Task: estimate the r2SCAN result for triclinic Co8P8Te5Se3 in P1, #1 (-1% (001) biaxial strain) (remark: doubtful: the cell isn't fully relaxed).
Answer: electron effective mass 1.30 m_e

Task: estimate the PBEsol+SOC result for tetragonal Ti2MnPt2CuIn2 in P-4m2, #115.
Answer: density of states within about 0.2 eV of the Fermi level 0.788 states/eV per atom, largest spin moment on one atom 2.318 μB and largest orbital moment on one atom, in size 0.028 μB